Simulation summary

Calculations on Os on Ga's site in InGaZnO4 [P2/m] (Ga and Zn ordered in rows, charge +2, spin 1/2, about Cs symmetry, nucleus: In with 6 O at 2.13 to 2.26 Å, 3.68 Å from the atom with the most spin, mean of 2 alike) with PBEsol on HSE06 geometries (remark: the sign means little, as η is near 1) yield a quadrupole coupling eQVzz/h of ¹¹⁵In of 150 MHz.
With HSE06 at r2SCAN's lattice, we obtain for interstitial H in wurtzite GaN [P63mc] (charge -1, C3v symmetry) a mean distance from H to 3 Ga neighbours (for the defect's H) of 1.834 Å.
With BEEF-vdW on rev-vdW-DF2 geometries, we obtain for an ordered monolayer of the thiol C11H22S (R-SH → RS* + ½ H2, R = undec-10-enyl) on bare Mo(110) surface (3.58 molecules per nm², 1 per cell) (remark: this kind of calculation missed its lab check; such changes were mostly too negative) a change in work function on coating of -1.19 eV.
Calculations on an N atom (bonded to 3 Si at 1.70 to 1.73 Å; 3.8 Å into the amorphous Si3N4 from the interface) in a stack of Si(001) with an overlayer of Si3N4 with r2SCAN ΔSCF on HSE06 geometries (remark: atoms' shifts narrowly missed their lab check; one small model of the interface) yield a core-level N 1s binding-energy shift (relative to the mean line inside the amorphous Si3N4) of -0.42 eV.
Calculations on an O-vacancy center (2 adjacent O exchanged for 2 N) near the interface in model 2 of the all-amorphous SiO2-on-InGaZnO4 heterostructure (6.6 Å into the amorphous InGaZnO4 from interface 1) with TASK (remark: one site in one model; the glass itself may hold the carrier; the defect moves or rebonds away from this site; an unsure charge correction; the same calculation in HSE06 missed its lab check) yield a transition level above valence band of amorphous InGaZnO4 (+2/0) of 1.73 eV.
Calculations on an ordered monolayer of the thiol C12H10S (R-SH → RS* + ½ H2, R = biphenyl-4-yl) on bare Cu(111) surface with BEEF-vdW on rev-vdW-DF2 geometries (remark: not checked against measurements; without the metal adatoms that real thiolates bind; a small difference, which magnifies errors) yield a reaction energy per added molecule (on going from 3.64 to 4.55 per nm², negative if favourable) of -0.8 eV and a reaction energy per added molecule (on going from 4.55 to 5.21 per nm², negative if favourable) of 4.1 eV.
Calculations on the reaction O-H* + PH3 → O-PH2* + H2 on methylated amorphous SiO2 (a model of SiOCH), with 2.8 Si-CH3 and 1.4 OH per nm² (1.45 nm² cell, gas at 10 Pa) with transition-state theory on optB88-vdW//r2SCAN+rVV10 (remark: r2SCAN+rVV10 missed its lab check on sticking probabilities; one patch of a glass that a learned potential made; the slab may have a lower form) yield a log10 of the net rate per site in s⁻¹, ignoring competing reactions (150 °C) of -27.4, a log10 of the net rate per site in s⁻¹, ignoring competing reactions (250 °C) of -22.0, a log10 of the net rate per site in s⁻¹, ignoring competing reactions (350 °C) of -18.3 and a log10 of the net rate per site in s⁻¹, ignoring competing reactions (450 °C) of -15.6.
With HISS, we obtain for one added water molecule (whole or as two hydroxyls) in amorphous In-Ga-Zn oxide (In:Ga:Zn = 5:1:3) (remark: a learned potential made the glass; not checked against measurements, and a related check on crystals missed) a standard deviation over sites beside voids of the energy as two hydroxyls less that as the whole molecule of 0.52 eV.